First-principles data

* hafnium zirconium nitride (Hf3ZrN4) in Pmm2: rev-vdW-DF2 density of states within about 0.2 eV of the Fermi level 0.264 states/eV per atom
* cobalt silicide (Co3Si2) in R-3m: r2SCAN+rVV10 density of states within about 0.2 eV of the Fermi level 0.599 states/eV per atom, spin polarisation near the Fermi level -55.45 %, largest spin moment on one atom 0.600 μB
* antifluorite Be2Si: DFT-r2SCAN density of states within about 0.2 eV of the Fermi level 0.127 states/eV per atom
* In2GeO in I-42d: DFT (LDA) density of states within about 0.2 eV of the Fermi level 0.113 states/eV per atom